Calculated properties

1. fully H-covered Si(110) (one terminal H per top Si), O atom (in OH; bonded to H, and to Si of the surface; donating an H bond to O; one of 2 alike) of reacted H2O2 (split into 2 × OH (on Si)), adsorbed at a surface density of 0.80 × 10¹⁴ per cm²: HSE06 ΔSCF on r²SCAN+rVV10 geometries (remark: not checked against measurements; other products may be lower) O 1s XPS chemical shift vs. O bonded to both H and O in the free H2O2 molecule -4.56 eV
2. amorphous Ga2O3, O atom (neighbours Ga at 1.82 Å (which has 4 O), Ga at 1.86 Å (4 O), Ga at 2.13 Å (5 O); 3.87 Å from the defect) at an O vacancy holding one H (charge -1; as H on metal; the missing O was bonded to 3 Ga; nearest metals Ga at 1.7 Å, Ga at 1.9 Å, Ga at 2.1 Å, Ga at 3.1 Å and Ga at 3.3 Å): r²SCAN ΔSCF (remark: not checked against measurements; a learned potential made the glass; metals trap two of the electrons; includes a lasting rearrangement of the glass; without the cell's charged background, about 0.2 eV higher per unit of positive charge) oxygen 1s core-level binding energy minus its mean value in the film without defects -0.02 eV
3. amorphous Al2O3 on amorphous In3GaZn2O8, O atom (bonded to 2 Ga at 1.89 Å and 1 In at 2.15 Å; 4.5 Å from the defect's centre; 1.1 Å into the amorphous In3GaZn2O8 from the interface) at an O vacancy (charge +2; 1.1 Å into the amorphous In3GaZn2O8 from the interface) in a stack: HSE06 ΔSCF (remark: atoms' shifts narrowly missed their lab check; one small model of the interface; includes a wider rearrangement of the stack; not converged with the cell's size) O 1s core-level shift relative to the same atom in the defect-free structure 1.33 eV
4. model of the nitrided Si(001)–SiO2 interface, O atom (bonded to 2 Si at 1.63 to 1.65 Å with an angle of 168°; 2.9 Å from the defect's centre; 1.3 Å into the amorphous SiO2 from the interface) at a regular Si-Si bond with added N (charge 0; spin moment 1 μB; 1.2 Å into the Si from the interface) in a stack: HSE06 ΔSCF (remark: atoms' shifts narrowly missed their lab check; one small model of the interface; the mean of any spin-split line) O 1s chemical shift from the average binding energy in the bulk-like region of the amorphous SiO2 in the absence of the defect -0.36 eV
5. (101)-oriented α-cristobalite SiO2 with a single-silanol surface concentration of 4.9 × 10¹⁴ cm⁻², O atom (bonded to C and Ga; accepting 2 H bonds from O) of intact adsorbed GaMe2(OiPr), adsorbed at a surface density of 0.61 × 10¹⁴ per cm²: r²SCAN ΔSCF on r²SCAN+rVV10 geometries (remark: not checked against measurements) core-level O 1s binding-energy shift (relative to O bonded to C and Ga in gaseous GaMe2(OiPr)) 0.37 eV, initial-state part of the O 1s shift (relative to O bonded to C and Ga in gaseous GaMe2(OiPr)) 1.09 eV, final-state (screening) part of the O 1s shift (relative to O bonded to C and Ga in gaseous GaMe2(OiPr)) -0.72 eV
6. amorphous oxide with a metal composition of In:Ga:Zn = 3:1:1, O atom (neighbours Zn at 1.90 Å (which has 4 O), In at 2.15 Å (5 O), Zn at 2.17 Å (4 O), In at 2.20 Å (5 O); 2.13 Å from the defect) at an O vacancy holding one H (charge +1; as H on metal; the missing O was bonded to 2 In and 2 Zn; nearest metals Zn at 1.5 Å, In at 2.2 Å, In at 2.3 Å, Zn at 2.3 Å and Zn at 3.4 Å): r²SCAN ΔSCF (remark: not checked against measurements; a learned potential made the glass; without the cell's charged background, about 0.2 eV higher per unit of positive charge) oxygen 1s core-level binding energy minus its mean value in the film without defects -0.65 eV
7. SiO2/4H-SiC structure (polar faces) after nitridation, O atom (bonded to 2 Si at 1.63 to 1.64 Å with an angle of 119°; 3.6 Å from the defect's centre; 0.9 Å into the amorphous SiO2 from the interface at the Si face (0001) of 4H-SiC) at interstitial H (charge -1; 3.1 Å into the amorphous SiO2 from the interface at the Si face (0001) of 4H-SiC) in a stack: r²SCAN ΔSCF on HSE06 geometries (remark: atoms' shifts narrowly missed their lab check; one small model of the interface) O 1s core-level shift relative to the same atom in the defect-free structure -0.41 eV
8. amorphous oxide with a metal composition of In:Ga:Zn = 5:1:6, O atom (of a hydroxyl; neighbours Zn at 2.02 Å (which has 4 O), Zn at 2.04 Å (5 O), In at 2.42 Å (5 O); H at 0.981 Å; 0.98 Å from the defect) at interstitial H (charge -1; as a hydroxyl; nearest metals Zn at 2.3 Å, Zn at 2.6 Å, In at 2.7 Å, In at 2.9 Å and In at 2.9 Å): LAK ΔSCF on r²SCAN geometries (remark: a learned potential made the glass; it may ionize in a larger cell; metals trap two of the electrons, and in HSE06 such forms are almost never as stable as charge +1; includes a lasting rearrangement of the glass; without the cell's charged background, about 0.2 eV higher per unit of positive charge) oxygen 1s core-level binding energy minus its mean value in the film without defects 1.16 eV